DFT results

* MgZr8 (#63), (110)-oriented surface: r2SCAN meta-GGA surface energy 1.63 J/m2